First-principles data

## orthorhombic Pca2_1 ZrO2 with La and Ga on 3.12% and 3.12% of the cation sites and compensating V_O on 1.56% of the O sites, stress-free, one quasi-random Zr30LaGaO63 cell, single domain, axis 1 the long one and 3 along the polarization as counted from fluorite
HSE06 results
remark: not checked against measurements
elastic stiffness coefficient c11 (Voigt notation): 333 GPa
elastic stiffness coefficient c22 (Voigt notation): 358 GPa
elastic stiffness coefficient c33 (Voigt notation): 361 GPa
elastic stiffness coefficient c23 (Voigt notation): 115 GPa
elastic stiffness coefficient c13 (Voigt notation): 95 GPa
elastic stiffness coefficient c12 (Voigt notation): 124 GPa

## interstitial O2 in amorphous In-Zn-O (In:Zn = 5:1), at a site beside a void where it rests at charge 0 as a triplet O2 molecule, with O bonded to no metal, and O bonded to In at 2.46 Å, Fermi level at the conduction band minimum, against O2 gas
r2SCAN results
remark: a learned potential made the glass; not checked against measurements, and a related check on crystals missed; without dispersion; one site in one model; in a larger cell the conduction band may take its electrons
formation energy at charge -2: 0.42 eV

## monoclinic HfO2 (P21/c) alloyed with Si at 6.25% of the metal sites, stress-free, one quasi-random Hf30Si2O64 cell
HSE06 results
remark: not checked against measurements
theoretical bandgap (counting any defect levels): 5.88 eV

## a Si vacancy near the interface of pseudomorphic Si0.5Ge0.5 on Si(001), 4.9 Å into the Si0.5Ge0.5 from interface 1, at a site bonded to 2 Ge + 2 Si
HSE06 results
remark: one site in one model
total spin magnetization in charge state -1: 1 μ_B
shortest Si-Si distance across the vacancy in charge state -1: 2.74 angstrom
largest atomic Hirshfeld spin population, on Ge, charge state -1: 0.17 μ_B

## RhB [P63/mmc]
PBEsol + Boltzmann transport results
remark: the same calculation in r2SCAN missed its lab check
λ_a at 295 K, electron mean free path from (ρλ)_a/ρ_ph,a: 25.7 nm
electron mean free path in the c direction at 295 K, as the ρλ product over the electron-phonon resistivity: 22.7 nm
λ_e along a (current-weighted, T = 295 K): 26.9 nm
current-weighted electron MFP along c at 295 K: 23.3 nm

## wurtzite AlN doped with 33.3% Sb on the cation sites, stress-free, one quasi-random Al32Sb16N48 cell
r2SCAN+rVV10 results
remark: the gap is narrow, which makes responses unsure
effective polar-mode frequency perpendicular to the c-axis: 350 cm-1
effective polar phonon frequency along the c axis: 323 cm-1

## tin at the Σ9 (114)[1-10] symmetric tilt grain boundary in bcc molybdenum, one solute atom per 0.84 nm²
r2SCAN results
remark: only its sign was checked against measurements
Rice-Wang change in work of separation per solute atom, solute at its most stable site on either fracture surface (negative if embrittling): -1.73 eV
ΔW_sep per unit area with the solute on its preferred fracture surface, at the most stable site: -0.33 J m-2

## bare Ru(0001) surface, reaction Hf(NMe2)4 → Hf(NMe2)3* + NMe2* (Hf(NMe2)4 = tetrakis(dimethylamido)hafnium) at a full inhibitor layer of butylamine (bound by BuNH2 → C4H10N* + ½ H2; 2.5 per nm²), 1.57 nm² cell, gas at 10 Pa
transition-state theory on rev-vdW-DF2//r2SCAN+rVV10 results
remark: not checked against measurements; from a constrained structure, not a true saddle; the final products' energy is unknown; the inhibitors move aside, over an unknown barrier; with estimated vibrations
log10 of the site-normalized net reaction rate in s⁻¹ at 150 °C, with competing channels neglected: -29.6
log10 of the site-normalized net reaction rate in s⁻¹ at 250 °C, with competing channels neglected: -25.2
log10 of the site-normalized net reaction rate in s⁻¹ at 350 °C, with competing channels neglected: -22.2